DFT results

ZnSnO3 [R3c], +1.5% uniaxial strain along [0001], other dimensions held by GGA-PBE => strain energy per atom 1.668 meV per atom, axial stress under uniaxial loading (tensile positive) 3.421 GPa
Co2Ag3Cu11 [#156], -2.4% strain along [0001], no Poisson relaxation by MACE-MPA-0 (machine-learned potential) => strain energy per atom 5.104 meV per atom, axial stress under uniaxial loading (tensile positive) -5.330 GPa